Computed values

PdPt2Te3 (space group Cmc21), +2% biaxial strain in the (001) plane, other dimensions held by PBE => avg. NN distance r_NN 2.826 angstrom, d_min(Pd–first shell) 2.830 angstrom, distance from Pd to its farthest first-shell neighbor 2.973 angstrom
AlSb (space group F-43m) by PBEsol => a-axis lattice constant 6.157 angstrom, calculated density 4.233 g/cm3, avg. NN distance r_NN 2.666 angstrom, d_min(Al–first shell) 2.666 angstrom, distance from Al to its farthest first-shell neighbor 2.666 angstrom [experiment: a = 6.13 Å (single crystal, 300 K), density = 4.18 g/cm³ (solid at its melting point)]
Co₃Fe₂Pt (space group Cmmm) by EAM (force field) (remark: without LO-TO splitting) => highest optical phonon frequency at Γ 319 1/cm
Nb₃S₈W (space group Cmmm), at 6 gigapascals by r²SCAN => average volume per atom 19.0 Å³ per atom